DFT results

Sc4Ru3Au [P4/mmm] by r2SCAN meta-GGA -> shear modulus 59.4 GPa, modulus of elasticity 157 GPa, ν 0.32, density 8.35 g/cm³, incompressibility K 144 GPa, universal anisotropic index 0.02
monoclinic Ca$_3$NiPd [P2$_1$/m, #11] by r2SCAN meta-GGA -> shear modulus 16.9 GPa, modulus of elasticity 44.7 GPa, ν 0.32, density 3.80 g/cm³, incompressibility K 40.3 GPa, universal anisotropic index 1.7
Ti4TaB6 [Cmmm] by r2SCAN meta-GGA -> shear modulus 219 GPa, modulus of elasticity 504 GPa, ν 0.15, density 6.52 g/cm³, incompressibility K 240 GPa, universal anisotropic index 0.12
tetragonal Ba$_3$Mn$_2$S$_7$ [I4/mmm, #139] by r2SCAN meta-GGA -> shear modulus 23.4 GPa, modulus of elasticity 61.5 GPa, ν 0.31, density 4.36 g/cm³, incompressibility K 55.3 GPa, universal anisotropic index 0.24
RbScPuBr6 [P-31c] by r2SCAN+rVV10 -> shear modulus 4.9 GPa, modulus of elasticity 13.1 GPa, ν 0.34, density 4.27 g/cm³, incompressibility K 10.7 GPa, universal anisotropic index 4.0
Rb4MnBr6 [R-3c] by r2SCAN+U+rVV10 -> shear modulus 10.0 GPa, modulus of elasticity 25.0 GPa, ν 0.26, density 3.78 g/cm³, incompressibility K 17.1 GPa, universal anisotropic index 0.13
orthorhombic SiS2 [Ibam] by r2SCAN+rVV10 -> shear modulus 8.2 GPa, modulus of elasticity 21.1 GPa, ν 0.29, density 2.10 g/cm³, incompressibility K 12.2 GPa, universal anisotropic index 23 [observed: density 2.02 g/cm³ (orthorhombic)]
tetragonal MgP$_2$ [P4$_3$2$_1$2, #96] by r2SCAN meta-GGA -> shear modulus 24.7 GPa, modulus of elasticity 65.0 GPa, ν 0.31, density 2.07 g/cm³, incompressibility K 58.2 GPa, universal anisotropic index 0.34
tetragonal CaLa$_5$Te$_8$ [I$\bar{4}$, #82] by r2SCAN+rVV10 -> shear modulus 26.2 GPa, modulus of elasticity 67.3 GPa, ν 0.29, density 6.49 g/cm³, incompressibility K 52.5 GPa, universal anisotropic index 0.30
CuC10O2N2H8S2 [P-1] by r2SCAN+rVV10 -> shear modulus 6.3 GPa, modulus of elasticity 16.5 GPa, ν 0.31, density 1.99 g/cm³, incompressibility K 13.6 GPa, universal anisotropic index 4.6
orthorhombic CaZn$_5$Al$_7$ [Imm2, #44] by r2SCAN meta-GGA -> shear modulus 20.1 GPa, modulus of elasticity 55.5 GPa, ν 0.38, density 4.28 g/cm³, incompressibility K 78.3 GPa, universal anisotropic index 0.12
Co6Al19 [C2/m] by r2SCAN meta-GGA -> shear modulus 71.4 GPa, modulus of elasticity 181 GPa, ν 0.27, density 4.06 g/cm³, incompressibility K 128 GPa, universal anisotropic index 0.34
orthorhombic Ba$_2$YCu$_2$CoO$_7$ [Pmmm, #47] by r2SCAN+U -> shear modulus 62.5 GPa, modulus of elasticity 160 GPa, ν 0.28, density 6.32 g/cm³, incompressibility K 112 GPa, universal anisotropic index 0.76
tetragonal Mg$_3$NbPt$_4$ [P4/mmm, #123] by r2SCAN meta-GGA -> shear modulus 75.1 GPa, modulus of elasticity 194 GPa, ν 0.29, density 12.5 g/cm³, incompressibility K 155 GPa, universal anisotropic index 0.73
orthorhombic Ho$_2$NiGe$_6$ [Amm2, #38] by r2SCAN meta-GGA -> shear modulus 64.4 GPa, modulus of elasticity 157 GPa, ν 0.22, density 8.08 g/cm³, incompressibility K 92.9 GPa, universal anisotropic index 0.05
trigonal Rb$_2$U(PO$_4$)$_2$ [P$\bar{3}$, #147] by r2SCAN+U -> shear modulus 15.1 GPa, modulus of elasticity 39.3 GPa, ν 0.30, density 4.14 g/cm³, incompressibility K 28.0 GPa, universal anisotropic index 0.95